Crystal & Space group & Theory & Result \\
\hline
TiSiAs & P4/nmm & r²SCAN & avg. Bader charge (Ti) 1.40 e; avg. Bader charge (Si) -0.52 e; avg. Bader charge (As) -0.88 e \\
orthorhombic Ti₅Si₄ & Pnma, orthorhombic & r²SCAN & avg. Bader charge (Ti) 1.23 e; avg. Bader charge (Si) -1.54 e \\
tetragonal Ca₄Co₃In₁₆ & P4/mmm, tetragonal & r²SCAN & avg. Bader charge (Ca) 1.30 e; avg. Bader charge (Co) -0.48 e; avg. Bader charge (In) -0.24 e \\
orthorhombic Sr₂IrPdIn₄ & Amm2, orthorhombic & r²SCAN & avg. Bader charge (Sr) 1.36 e; avg. Bader charge (Ir) -1.52 e; avg. Bader charge (Pd) -1.11 e; avg. Bader charge (In) -0.02 e \\
monoclinic C₆H₂CdN₂O₄ & P2₁/c, monoclinic & r2SCAN+rVV10 & avg. Bader charge (Cd) 1.38 e; avg. Bader charge (C) 0.98 e; avg. Bader charge (O) -1.25 e; avg. Bader charge (N) -1.30 e; avg. Bader charge (H) 0.16 e \\
SrCa2(TeO3)3 & P21 & r²SCAN & avg. Bader charge (Sr) 1.66 e; avg. Bader charge (Ca) 1.65 e; avg. Bader charge (Te) 2.26 e; avg. Bader charge (O) -1.30 e \\
monoclinic CuFe₂(PO₄)₃ & C2/c, monoclinic & r2SCAN+U & avg. Bader charge (Cu) 1.38 e; avg. Bader charge (Fe) 2.08 e; avg. Bader charge (P) 3.90 e; avg. Bader charge (O) -1.44 e \\
orthorhombic RbZnRhF₆ & Imma, orthorhombic & r²SCAN & avg. Bader charge (Rb) 0.94 e; avg. Bader charge (Zn) 1.54 e; avg. Bader charge (Rh) 1.68 e; avg. Bader charge (F) -0.69 e \\
CsYCo2Br8 & C2/m & r2SCAN+U+rVV10 & avg. Bader charge (Cs) 0.88 e; avg. Bader charge (Y) 2.10 e; avg. Bader charge (Co) 1.10 e; avg. Bader charge (Br) -0.65 e \\
orthorhombic SrAg₂GeTe₄ & I222, orthorhombic & r2SCAN+rVV10 & avg. Bader charge (Ag) 0.14 e; avg. Bader charge (Sr) 1.52 e; avg. Bader charge (Ge) 0.44 e; avg. Bader charge (Te) -0.56 e \\
SrSm2Al2O7 & I4/mmm & r²SCAN & avg. Bader charge (Sr) 1.60 e; avg. Bader charge (Sm) 2.15 e; avg. Bader charge (Al) 2.59 e; avg. Bader charge (O) -1.58 e \\
tetragonal Ca₂MgPd₄Ge₃ & P-4m2, tetragonal & r²SCAN & avg. Bader charge (Ca) 1.44 e; avg. Bader charge (Mg) 1.53 e; avg. Bader charge (Pd) -0.96 e; avg. Bader charge (Ge) -0.19 e \\
monoclinic Pb(VO)₂(PO₄)₂ & P2₁/c, monoclinic & r2SCAN+U & avg. Bader charge (Pb) 1.57 e; avg. Bader charge (V) 2.19 e; avg. Bader charge (P) 3.88 e; avg. Bader charge (O) -1.37 e \\
monoclinic Rb₅KCl₆ & C2/m, monoclinic & r2SCAN+rVV10 & avg. Bader charge (Rb) 0.85 e; avg. Bader charge (K) 0.86 e; avg. Bader charge (Cl) -0.85 e \\
cubic Fe₂TaSn & Fm-3m, cubic & r²SCAN & avg. Bader charge (Fe) -0.39 e; avg. Bader charge (Ta) 0.86 e; avg. Bader charge (Sn) -0.08 e \\
monoclinic Au(HF₂)F₄ & C2, monoclinic & r2SCAN+rVV10 & avg. Bader charge (Au) 2.20 e; avg. Bader charge (H) 0.75 e; avg. Bader charge (F) -0.49 e \\
tetragonal Y₄CON₂ & I4/mmm, tetragonal & r²SCAN & avg. Bader charge (Y) 1.93 e; avg. Bader charge (C) -2.23 e; avg. Bader charge (O) -1.52 e; avg. Bader charge (N) -1.98 e \\
hexagonal CePuH₂Br₄ & P-6m2, hexagonal & r2SCAN+rVV10 & avg. Bader charge (Ce) 1.87 e; avg. Bader charge (Pu) 1.84 e; avg. Bader charge (H) -0.58 e; avg. Bader charge (Br) -0.64 e \\
triclinic C₈H₁₅NO₂ & P-1, triclinic & r2SCAN+rVV10 & avg. Bader charge (C) 0.26 e; avg. Bader charge (H) 0.11 e; avg. Bader charge (O) -1.28 e; avg. Bader charge (N) -1.18 e \\
monoclinic Pb₂AuNpO₈ & C2/m, monoclinic & r²SCAN & avg. Bader charge (Pb) 2.00 e; avg. Bader charge (Au) 1.20 e; avg. Bader charge (Np) 2.85 e; avg. Bader charge (O) -1.01 e \\
tetragonal FeCoSn₄ & I422, tetragonal & r²SCAN & avg. Bader charge (Fe) -0.01 e; avg. Bader charge (Co) -0.30 e; avg. Bader charge (Sn) 0.08 e \\
Cs2RbAcBr6 & P21/c & r2SCAN+rVV10 & avg. Bader charge (Cs) 0.86 e; avg. Bader charge (Rb) 0.84 e; avg. Bader charge (Ac) 2.16 e; avg. Bader charge (Br) -0.79 e \\
orthorhombic Au₃Zn₂Al & Cmmm, orthorhombic & r²SCAN & avg. Bader charge (Au) -1.04 e; avg. Bader charge (Zn) 0.61 e; avg. Bader charge (Al) 1.90 e \\
NiCo16FeS16 & P4/mmm & r²SCAN & avg. Bader charge (Ni) 0.62 e; avg. Bader charge (Co) 0.51 e; avg. Bader charge (Fe) 0.79 e; avg. Bader charge (S) -0.60 e \\
cubic Ni₈RhSe₈ & Fm-3m, cubic & r²SCAN & avg. Bader charge (Ni) 0.34 e; avg. Bader charge (Rh) 0.27 e; avg. Bader charge (Se) -0.38 e \\
SmMn₂O₅ mullite & - & r2SCAN+U & avg. Bader charge (Sm) 2.24 e; avg. Bader charge (Mn) 1.91 e; avg. Bader charge (O) -1.21 e \\
orthorhombic Mg₆Ag₅ & Immm, orthorhombic & r²SCAN & avg. Bader charge (Mg) 1.50 e; avg. Bader charge (Ag) -1.80 e \\
orthorhombic LaNiPdAl₅ & Imm2, orthorhombic & r²SCAN & avg. Bader charge (La) 1.47 e; avg. Bader charge (Ni) -3.46 e; avg. Bader charge (Pd) -3.61 e; avg. Bader charge (Al) 1.12 e \\
tetragonal PmAsO₄ & I4₁/amd, tetragonal & r²SCAN & avg. Bader charge (Pm) 2.33 e; avg. Bader charge (As) 2.84 e; avg. Bader charge (O) -1.29 e \\
Sc3Zr3IrTe2 & P-62m & r²SCAN & avg. Bader charge (Sc) 1.39 e; avg. Bader charge (Zr) 0.79 e; avg. Bader charge (Ir) -2.87 e; avg. Bader charge (Te) -1.83 e \\
monoclinic Li₃Cr₂NpS₆ & C2/m, monoclinic & r²SCAN & avg. Bader charge (Li) 0.90 e; avg. Bader charge (Cr) 1.40 e; avg. Bader charge (Np) 1.88 e; avg. Bader charge (S) -1.23 e \\
Sr2Sb2O2Te3 & C2/m & r2SCAN+rVV10 & avg. Bader charge (Sr) 1.56 e; avg. Bader charge (Sb) 1.08 e; avg. Bader charge (O) -1.38 e; avg. Bader charge (Te) -0.84 e \\